When a Cl atom (bonded to Mo, and to 3 Ta of the surface; one of 4 alike) of intact adsorbed MoCl5 on bare Ta(110) (coverage 0.81 per nm²) is calculated with r2SCAN+rVV10 (remark: at best metastable, as a reacted form is lower), the Cl–Mo bond length is 2.57 Å, the shortest adsorbate–surface Cl–Ta distance is 2.59 Å, the maximum Cl–Ta bond distance to the substrate is 2.73 Å and the z coordinate relative to the highest non-hydrogen atom of the slab without adsorbate is 2.0 Å.
When a Cl atom (bonded to Mo; accepting 2 H bonds from N; one of 2 alike) of intact adsorbed MoO2Cl2 on AlN(10-10), with one F on each top Al and one H on each top N (coverage 1.08 per nm²) is calculated with r2SCAN+rVV10, the Cl–Mo bond length is 2.34 Å, the minimum H-to-acceptor distance in H-bonds accepted from nitrogen donors is 2.55 Å and the z coordinate relative to the highest non-hydrogen atom of the slab without adsorbate is 1.3 Å.
When a Cl atom (bonded to Mo) of intact adsorbed MoO2Cl2 on hydroxylated (001) face of anatase-phase TiO2 bearing 4.7 terminal OH groups per square nanometer (adsorbed at an areal density of 0.78/nm²) is calculated with r2SCAN+rVV10 (remark: the real surface's full reconstruction is left out), the Cl–Mo bond length is 2.26 Å and the z coordinate relative to the highest non-hydrogen atom of the slab without adsorbate is 2.9 Å.
We ran r2SCAN+rVV10 on a Cl atom (in Cl2MoO2; bonded to Mo; one of 2 alike) of reacted MoO2Cl2 (turned into Cl2FMoO2 (with F from the slab, on F and Ga)) on GaN(10-10), with one F on each top Ga and one H on each top N (adsorbed at an areal density of 1.01/nm²) (remark: other products may be lower) and found that its Cl–Mo bond length is 2.36 Å and its z coordinate relative to the highest non-hydrogen atom of the slab without adsorbate is 1.4 Å.
When a Cl atom (in ClMoO2; bonded to Mo) of the adsorbed product of the step N-H* + MoO2Cl2 → N-MoO2Cl* + HCl on aminated monoclinic HfO2(001) slab with 3.8 NH2 and 3.8 OH per nm², both in bridge sites (adsorbed at an areal density of 0.95/nm²) is calculated with r2SCAN+rVV10 (remark: the surface is metastable, as it has a lower form; the product may have lower forms), the Cl–Mo bond length is 2.31 Å and the z coordinate relative to the highest non-hydrogen atom of the slab without adsorbate is 2.3 Å.